DFT results

Within transition-state theory on HSE06-D3(BJ)//r²SCAN+rVV10 with a CCSD(T) cluster correction, the etch step (*O)2SiF2 + H2O(g) → (*O)SiF2(OH) + *OH (H2O breaking the Si-O back bond; once the site has reacted with 1 HF) on amorphous SiO₂ terminated with free OH groups at 1.4 per nm² (at the Si that starts bonded to F at 1.58, F at 1.58, O at 1.59 and O at 1.60 Å, whose 1.60 Å bond breaks, 1.45 nm² cell) (remark: r2SCAN+rVV10 missed its lab check on barriers; one patch of a glass that a learned potential made; one site of one small amorphous model; the surface is metastable, as it has a lower form) is found to have a log10 of the rate of crossing the barrier in s⁻¹ (from the gas at 1 Torr, per free site, 25 °C) of -12.0, a log10 of the rate of crossing the barrier in s⁻¹ (from the gas at 1 Torr, per free site, 250 °C) of -6.0, a log10 of the rate of crossing the barrier in s⁻¹ (from the gas at 1 Torr, per free site, 600 °C) of -2.7, a log10 of the rate constant of crossing the barrier in s⁻¹ (from the adsorbed state, 25 °C) of -7.2, a log10 of the rate constant of crossing the barrier in s⁻¹ (from the adsorbed state, 250 °C) of 0.8 and a log10 of the rate constant of crossing the barrier in s⁻¹ (from the adsorbed state, 600 °C) of 5.0.

The reaction PH3(g) → PH2* + H* (dissociative adsorption) at the two atoms of one dimer (bare Si and bare Si) on otherwise Cl-covered Si(001)-2×1 (2.36 nm² cell) was studied in transition-state theory on RPBE//r²SCAN+rVV10 (remark: r2SCAN+rVV10 missed its lab check on barriers), where its log10 of the rate of crossing the barrier in s⁻¹ (from the gas at 1 Torr, per free site, 600 °C) equals 2.9, its log10 of the rate of crossing the barrier in s⁻¹ (from the gas at 1 Torr, per free site, 800 °C) equals 2.8, its log10 of the rate of crossing the barrier in s⁻¹ (from the gas at 1 Torr, per free site, 1000 °C) equals 2.8, its log10 of the rate constant of crossing the barrier in s⁻¹ (from the adsorbed state, 400 °C) equals 8.3, its log10 of the rate constant of crossing the barrier in s⁻¹ (from the adsorbed state, 600 °C) equals 9.3 and its log10 of the rate constant of crossing the barrier in s⁻¹ (from the adsorbed state, 800 °C) equals 9.9.